Computed values

WGeSi (Cmcm), (001) surface, 4.6 Å film / DFT-PBEsol / surface energy: 2.12 J/m²
RuSi2 (Fm-3m) / RPBE / volume: 15.5 Å³ per atom
(0001) beta-trisilicon tetranitride surface, 5.9-Å-thick slab / DFT-r2SCAN / electron affinity: 3.71 eV; vs expt.: Si3N4 (amorphous): electron affinity 2.1 eV
AgSbBr4 (P2/m, monoclinic) / PBE+D3(BJ) / calculated band gap: 1.36 eV
LiAg (P63/mmc), (10-10) surface, 5.1 Å film / PW91 / work function: 3.23 eV
indium sesquioxide (In2O3) (C2/m, monoclinic), (100) facet, 5.8-Å-thick slab / HSE06@PBE / electron affinity: 5.31 eV; vs expt.: In2O3 (Ia-3): electron affinity 4.5 eV
HfSnO4 (P21/c), (001) surface, 10.8 Å film / GLLB-SC / calculated smallest direct gap: 4.726 eV
YTlBr4 (Cmmm), (010) surface, 10.5 Å film / PET-MAD-S 1.6 (machine-learned potential) / surface energy: 0.04 J/m²